Calculated properties

Crystal, Symmetry, System, Functional, Remark, Result
tetragonal CaNi2GeSi, P4/nmm, -, MACE-MPA-0 (machine-learned potential), -, incompressibility 100 GPa
monoclinic Ca3V2O8 (calcium orthovanadate), C2/m, -0.75% strain applied along the [010] axis, PBEsol, -, mean atomic volume 12.8 Å^3/atom
orthorhombic K2Au2TiTe4, C222, -, WC, doubtful: it includes the strain energy of another functional's geometry, ΔHf -0.54 eV/atom
tetragonal Nb8Ru3Zn, P4/mmm, -, MACE-MPA-0 (machine-learned potential), without LO-TO splitting, maximum zone-center phonon frequency (no LO-TO splitting) 235 cm^-1
tetragonal AgSc4AlSe8, P-42m, +2.4% strain applied along the [100] axis, SevenNet-l3i5 (machine-learned potential), -, mean atomic volume 30.9 Å^3/atom
rhombohedral Fe5Al2C3, R-3m, -, r2SCAN, -, net spin moment 0.69 μB per atom
monoclinic NbCr2Se5S, Cm, -0.5% strain applied along the [010] axis, r²SCAN+rVV10, -, density of states within about 0.2 eV of the Fermi energy 0.311 states/eV per atom; spin polarization ratio near the Fermi energy 40.70 %; largest on-site spin moment 2.880 μB
hexagonal Ti2Sn, P63/mmc, -, LDA, -, density of states within about 0.2 eV of the Fermi energy 0.621 states/eV per atom
orthorhombic MnFe3Ni8, Fmmm, -, MACE-MPA-0 (machine-learned potential), -, lowest optical phonon frequency at Γ (imaginary shown as negative) 102.7 cm^-1
NiAs-type PtSn, P63/mmc, -, PBEsol, -, density of states within about 0.2 eV of the Fermi energy 0.366 states/eV per atom; ⟨vF⟩ 9.674 10⁵ m/s
triclinic C6H3F5O3Se, P-1, at a pressure of 1 GPa, DD-r²SCANH, -, computed smallest direct gap 6.509 eV
rhombohedral KInC2O6, R-3, -, MN15, -, computed band-gap energy 7.53 eV
monoclinic Ag3InP2O8, C2/m, -, DSH, -, computed smallest direct gap 4.731 eV
cubic LiCu3ZrTe4, P-43m, [001]–[110] shear strain: +1.2%, r²SCAN-L, -, computed band-gap energy 1.52 eV
monoclinic In4STe5, C2/m, -, BEEF-vdW, doubtful: it includes the strain energy of another functional's geometry, ΔHf -0.20 eV/atom
monoclinic Na2SiN2, C2/m, -, LDA, -, mean atomic volume 14.5 Å^3/atom